Formula & Case & Method & Remark & E_sol(In) per In, bixbyite In2O3 absorbed, monoclinic HfO2 expelled [eV per In] & ΔE_vac(doped) − ΔE_vac(undoped), both taken as the originally higher-E_vac face minus the originally lower one [eV] \\
\hline
a free-standing (100) film of 6 cation layers cut from polar orthorhombic (Pca21) Hf0.5Zr0.5O2 & polar axis c, Hf and Zr in alternate planes, 1×2 cell, bare, doped with 2 In for Hf and 1 O vacancy per 51 Å² cell, dopants in the outermost cation layer at the face with the lower vacuum level before doping & r2SCAN on r2SCAN+rVV10 geometries & not checked against measurements; the doped film is only metastable & 0.197 & 0.17 \\